DFT results

| Crystal | Space group | System | Method | Remark | Result |
|---|---|---|---|---|---|
| ZrPtSSe3 | P3m1 | - | HSE06+D3(BJ) | doubtful: the gap is so narrow that the bands may be crossed or inverted | calculated min. direct gap 0.972 eV |
| CdMg<sub>2</sub>Se<sub>2</sub>Te | Cc, monoclinic | - | PBEsol+D3 | doubtful: it includes the strain energy of another functional's geometry | ΔE<sub>f</sub> -0.85 eV per atom |
| GeLaPt | Fdd2, orthorhombic | - | BEEF-vdW | - | DOS near E<sub>F</sub> (about ±0.4 eV) 0.670 states/eV per atom |
| KNbO<sub>6</sub>Sc<sub>2</sub> | R3, rhombohedral | constrained to the KLu<sub>2</sub>NbO<sub>6</sub> lattice | hybrid DFT (HSE06) | - | calculated min. direct gap 5.061 eV |